Simulation summary

Task: estimate the r²SCANh result for MnV2O2F8 [C2/m, #12] (under 1 GPa).
Answer: largest spin moment on one atom 4.553 μB